an O vacancy near the interface of SiO2 on the polar faces of 4H-SiC, 0.4 Å into the amorphous SiO2 from interface 2, the C face, (000-1), of 4H-SiC against SiO2, total charge 0, reaction: Si-C + H2O → Si-OH + H-C
functional: HSE06
remark: one path at one site in one model; not checked against measurements
E_a (forward): 0.19 eV
E_a,rev: 3.04 eV
energy of the final state relative to the initial state: -2.85 eV